DFT results

Ag2Ge3Br8 in C2/m by r2SCAN + SOC → SOC-corrected r2SCAN band gap 2.16 eV